Calculated properties

## InGaZnO$_4$ in the amorphous phase, O atom (neighbours Ga at 1.89 Å (which has 4 O), In at 2.07 Å (5 O), In at 2.14 Å (4 O); 2.32 Å from the defect) at an O vacancy (charge +1; the missing O was bonded to 3 In and 1 Zn; nearest metals Zn at 1.8 Å, In at 2.0 Å, In at 2.3 Å, In at 2.5 Å and Ga at 3.6 Å)
r²SCAN results
remark: a learned potential made the glass; this form is never the stable one in HSE06
net s spin on the atom (in its PAW sphere): 0.008 electrons
net p spin on the atom (in its PAW sphere): 0.070 electrons

## the gas-phase reaction SiH2Cl2 → SiHCl + HCl
r2SCAN+rVV10//PBE0-D3(BJ) results
remark: the same calculation in ωB97M-V missed its lab check on main-group barriers; the saddle lies below the separated products
activation enthalpy at 298 K (one step): 279.2 kJ/mol

## gas-phase dissociative ionization e⁻ + HfCl2(NEt2) → HfCl2 + NEt2⁺ (rearranged) + 2 e⁻
PBE0-D3(BJ)//ωB97X-D3(BJ) results
remark: not checked against measurements
thermochemical threshold energy at 0 K: 9.25 eV

## amorphous ternary oxide containing indium and gallium in a mole ratio of 3 to 1, In atom (bonded to 5 O; to 6 O without the defect; 3.02 Å from the defect) at an O vacancy (charge 0; the missing O was bonded to 4 In; nearest metals In at 1.9 Å, In at 2.1 Å, In at 2.3 Å, In at 3.0 Å and Ga at 3.2 Å)
r²SCAN results
remark: such values missed their lab check, which had only other elements; a learned potential made the glass; it may ionize in a larger cell
quadrupole coupling C_Q of ¹¹⁵In: -307 MHz
field-gradient asymmetry η: 0.82

## a-SiO$_2$ with 4.1 surface OH sites per nm², etch step (*O)3SiF + HBr(g) → (*O)2SiBrF + *OH (HBr breaking the Si-O back bond), at the Si that starts bonded to F at 1.56, O at 1.61, O at 1.62 and O at 1.63 Å, whose 1.63 Å bond breaks, 1.45 nm² cell
RPBE//r2SCAN+rVV10 results
remark: not checked against measurements; one patch of a glass that a learned potential made; one site of one small amorphous model; the surface is metastable, as it has a lower form
adsorption energy before reaction (negative if bound): 0.01 eV
reaction energy (from the separated reactants to the product): -0.73 eV
reaction energy (from the separated reactants to the product, at the best site found): -0.89 eV

## gas-phase reaction cyclo[C(CHCH2)CHCHCHCHCH] → cyclo[C(CCH2)CHCHCHCHCH] + H
a collision-limit estimate on r2SCAN-D4//PBE0-D3(BJ) with Lindemann falloff results
remark: not checked against measurements
log10 of an upper bound on the rate constant in s⁻¹ (300 °C, in 100 Pa of N2): -19.7

## amorphous ternary oxide containing indium and zinc in a mole ratio of 5 to 1, O atom (bonded to 2 In and 2 Zn at 1.95 to 2.19 Å), defect-free, quenched sample 2
r2SCAN with semicore states results
remark: such values missed their lab check; a learned potential made the glass
quadrupole coupling C_Q of ¹⁷O: 2.26 MHz

## amorphous In-Ga-Zn oxide (In:Ga:Zn = 2:1:1), In atom (with a share of the trapped electrons; neighbours O at 2.14, 2.18, 2.18 and 2.35 Å; nearest metal In at 2.80 Å; 4.04 Å from the defect) at interstitial H (charge -1; as a hydroxyl; nearest metals In at 2.6 Å, In at 2.7 Å, Zn at 2.8 Å, Ga at 2.8 Å and Zn at 3.2 Å)
r²SCAN results
remark: not checked against measurements; a learned potential made the glass; it may ionize in a larger cell; metals trap two of the electrons, and in HSE06 such forms are almost never as stable as charge +1; without the cell's charged background, about 0.2 eV higher per unit of positive charge; with the core hole its sign may differ
initial-state In 1s binding-energy shift (relative to its element's mean in the defect-free film): -0.09 eV
initial-state In 1s binding-energy shift (relative to the same atom without the defect): -0.39 eV

## gaseous As(NMe2)
PBE0-D3(BJ) results
remark: a ground state's spin is unsure
As-N distance (centre to ligand): 1.786 Å
intrinsic atomic orbital charge on the central As: 0.09 e
Bader charge on the central As: 0.38 e

## SiO$_2$ on unstrained Si$_{0.25}$Ge$_{0.75}$(001), Si atom (bonded to 2 O at 1.62 to 1.65 Å, 1 Si at 2.37 Å and 1 Ge at 2.46 Å; 1.0 Å into the Si0.25Ge0.75 from the interface) in a stack
PBEsol ΔSCF on HSE06 geometries results
remark: atoms' shifts narrowly missed their lab check; one small model of the interface; the alloy is an ordered stand-in; the frozen core made Si's shifts 12% too large in test molecules
core-level Si 2p binding-energy shift (relative to the mean line inside the Si0.25Ge0.75): 1.70 eV
initial-state part of the Si 2p shift (relative to the mean line inside the Si0.25Ge0.75): 1.04 eV
final-state (screening) part of the Si 2p shift (relative to the mean line inside the Si0.25Ge0.75): 0.66 eV

## bond-breaking step that turns adsorbed CH$_3$C(CH$_2$)NH$_2$ into adsorbed CH$_3$C(CH)NH$_2$ plus hydrogen adatom on Al/Ni-terminated NiAl(110)
harmonic transition-state theory on RPBE//rev-vdW-DF2 results
log10 of the forward rate constant in s⁻¹ (200 °C): 0.5
log10 of the forward rate constant in s⁻¹ (300 °C): 2.3
log10 of the forward rate constant in s⁻¹ (400 °C): 3.6
log10 of the backward rate constant in s⁻¹ (300 °C, per site at unit coverages): 7.4
log10 of the reaction probability per collision from the gas (300 °C): -13.9

## pseudomorphic Rh on Ti(0001), 3 monolayers
r2SCAN+rVV10 results
remark: the slab's magnetism may be an artefact
work function: 4.64 eV
shortest distance from the first layer to substrate Ti: 2.54 Å
magnitude of the top layer's Hirshfeld spin moment per atom: 1.49 μB
top layer's d-band centre relative to the Fermi level: -1.69 eV

## pristine InP (110) facet, surface P atom (bonded to 3 In, and to Hf of the adsorbate; 0.4 Å below the adsorbate-free surface's top heavy atom) beside intact adsorbed HfCl4, coverage 0.68 per nm²
HSE06 ΔSCF on r2SCAN+rVV10 geometries results
remark: its lab check passed, but had no case like this
core-level P 2p3/2 binding energy (from the vacuum level of the adsorbate-free surface, calibrated to one measured line): 133.68 eV
core-level P 2p3/2 binding-energy shift (relative to the substrate's own line): 0.34 eV

## alpha-quartz GeO2 in P3121, vacancy of O next to a vacancy of O, charge -1, spin 1/2, about C2 symmetry, nucleus: O with 2 Ge at 1.72 to 1.82 Å, 3.78 Å from the atom with the most spin, mean of 2 alike
PBEsol on HSE06 geometries results
isotropic ¹⁷O hyperfine coupling a: -37.4 MHz
axial ¹⁷O hyperfine coupling b (A∥ = a + 2b): -3.38 MHz
quadrupole coupling eQVzz/h of ¹⁷O: -7.66 MHz
net spin on the atom (in its Voronoi cell): 0.025 electrons

## tungsten oxide WO$_3$ in #14, Cu in an interstitial position ($\mathrm{Cu_{i}}$)
HSE06 results
distance from the Cu atom to its nearest neighbour, O (charge +3): 1.77 Å
distance from the Cu atom to its nearest neighbour, O (charge +2): 1.93 Å
distance from the Cu atom to its nearest neighbour, O (charge +1): 2.13 Å

## slab model of the orthorhombic Pca21 Hf$_{0.5}$Zr$_{0.5}$O$_2$ (111) surface (free-standing, 5 cation layers), polar axis c, Hf and Zr in alternate planes, with 1 H2O taken up on each face per 45 Å² cell
PBEsol on r2SCAN+rVV10 geometries results
remark: not checked against measurements
energy of the crystal that it was cut from relative to the bulk monoclinic (P21/c) phase: 55.2 meV per cation

## the gas-phase dissociative ionization e⁻ + RuClBr3 → RuClBr2⁺ + Br + 2 e⁻
CCSD(T)//ωB97X-D3(BJ) results
remark: not checked against measurements; some of this molecule's thresholds have a large triples correction; a ground state's spin is unsure
thermochemical threshold energy at 0 K: 11.17 eV

## Ni–Lu pair (neutral atoms, isolated), lowest electronic state found, head-on collision, by centre-of-mass energy
scalar-relativistic Hartree-Fock results
remark: not checked against measurements
distance of closest approach (at 10 eV): 1.602 Å
distance of closest approach (at 30 eV): 1.314 Å
distance of closest approach (at 100 eV): 1.056 Å
distance of closest approach (at 300 eV): 0.843 Å
distance of closest approach (at 1000 eV): 0.639 Å
distance of closest approach (at 3000 eV): 0.4648 Å

## Si2ON2 in Cmc21, interstitial Fe, with the pure elements as reservoirs
rev-vdW-DF2 with HSE06 band edges results
remark: a lower state may be missing; not checked against measurements
formation energy with Fermi level in mid gap: 3.66 eV
most stable charge with Fermi level in mid gap: 1 e

## bare buckled-dimer Ge(100), p(2×2) cell, following fluorine adsorption to 6.3 × 10¹⁴ cm⁻², removal of one surface atom as GeF(g), 1.28 nm² cell
r2SCAN+rVV10 results
remark: not checked against measurements; an upper bound
removal energy (at the easiest site found, with any ligands taken from the surface): 4.34 eV

## wurtzite ZnO, O vacancy next to a N-for-O substitution (VO–NO), charge 0, spin 1/2, about Cs symmetry, nucleus: N with 4 Zn at 1.87 to 1.96 Å, part of the defect, 4.55 Å from the atom with the most spin
HSE06 results
remark: this charge is never the stable one
net p spin on the atom (in its PAW sphere): 0.051 electrons

## gas-phase dissociative ionization e⁻ + GaF3(NHMe2) → GaF3⁺ + HNMe2 + 2 e⁻
r2SCAN-D4//ωB97X-D3(BJ) results
remark: not checked against measurements
thermochemical threshold energy at 0 K: 15.34 eV

## clean IrO$_2$(110) slab, etch step CHF3(g) → CHF (on 1 O) + 2 F (each on 1 Ir) (CHF3 breaking its C-F bond), 1.20 nm² cell
transition-state theory on r2SCAN+rVV10 results
remark: not checked against measurements; a lower path may exist; a structure isn't fully relaxed
log10 of the rate of crossing the barrier in s⁻¹ (from the gas at 1 Torr, per free site, 250 °C): -3.0
log10 of the rate of crossing the barrier in s⁻¹ (from the gas at 1 Torr, per free site, 600 °C): -0.9
log10 of the rate constant of crossing the barrier in s⁻¹ (from the adsorbed state, 25 °C): -10.5
log10 of the rate constant of crossing the barrier in s⁻¹ (from the adsorbed state, 250 °C): -0.3
log10 of the rate constant of crossing the barrier in s⁻¹ (from the adsorbed state, 600 °C): 5.2

## Ga$_2$O$_3$ in the amorphous phase, O vacancy holding one H (charge 0; as H on metal; the missing O was bonded to 3 Ga; nearest metals Ga at 1.8 Å, Ga at 1.8 Å, Ga at 1.9 Å, Ga at 3.1 Å and Ga at 3.7 Å)
LAK on r2SCAN geometries results
remark: not checked against measurements; a learned potential made the glass; this form is never the stable one in HSE06
standard deviation of the whole ESR pattern from In, Ga and H hyperfine splittings: 101.1 mT
standard deviation of the whole ESR pattern from In, Ga and H hyperfine splittings (without the nucleus that adds most): 9.3 mT
participation ratio of the spin (as a share of a cell of about 180 atoms): 0.031